Calculated properties

1. Sb2Te3, Te PKA, tetradymite structure, bonded to 6 Sb, 140-atom cell at 0 K, at r2SCAN+rVV10's lattice, kicked about 3° off [11-20], 45° from pointing at a bonded neighbour, on a line that passes 0.2 Å from the Te atom 4.3 Å ahead: r2SCAN molecular dynamics peak kinetic energy of any non-PKA atom (22.6 eV recoil) 12.2 eV, peak kinetic energy of any non-PKA atom (24.8 eV recoil) 14.2 eV
2. WSe2, recoiling W atom, 2H polytype, bonded to 6 Se, 150-atom cell at 0 K, at r2SCAN+rVV10's lattice, kicked along [0.69 0.31 -1 -0.51], 31° from pointing at a bonded neighbour, on a line that passes 1.3 Å from the Se atom 2.2 Å ahead: r2SCAN molecular dynamics peak kinetic energy of any non-PKA atom (6.91 eV recoil) 1.9 eV, peak kinetic energy of any non-PKA atom (11.9 eV recoil) 3.6 eV, peak kinetic energy of any non-PKA atom (14.3 eV recoil) 4.4 eV, peak kinetic energy of any non-PKA atom (17.2 eV recoil) 5.4 eV, peak kinetic energy of any non-PKA atom (20.6 eV recoil) 6.6 eV, peak kinetic energy of any non-PKA atom (24.8 eV recoil) 8.1 eV
3. AlSb in F-43m, recoiling Al atom, bonded to 4 Sb, 144-atom cell at 0 K, kicked along [-1 0.15 0.55], 46° from pointing at a bonded neighbour, on a line that passes 1.2 Å from the Sb atom 5.0 Å ahead: r2SCAN molecular dynamics peak kinetic energy of any non-PKA atom (6.91 eV recoil) 1.8 eV, peak kinetic energy of any non-PKA atom (8.29 eV recoil) 1.5 eV, peak kinetic energy of any non-PKA atom (9.95 eV recoil) 1.6 eV, peak kinetic energy of any non-PKA atom (11.9 eV recoil) 1.5 eV, peak kinetic energy of any non-PKA atom (14.3 eV recoil) 1.9 eV, peak kinetic energy of any non-PKA atom (17.2 eV recoil) 3.1 eV
4. GaP in F-43m, Ga PKA, bonded to 4 P, 144-atom cell at 0 K, kicked about 3° off [111], 3° from pointing at a bonded neighbour, on a line that passes 0.1 Å from the P atom 2.4 Å ahead: r2SCAN molecular dynamics peak kinetic energy of any non-PKA atom (6.91 eV recoil) 3.8 eV, peak kinetic energy of any non-PKA atom (8.29 eV recoil) 4.7 eV, peak kinetic energy of any non-PKA atom (9.95 eV recoil) 5.8 eV, peak kinetic energy of any non-PKA atom (11.9 eV recoil) 7.2 eV, peak kinetic energy of any non-PKA atom (13.1 eV recoil) 8.1 eV, peak kinetic energy of any non-PKA atom (14.3 eV recoil) 8.9 eV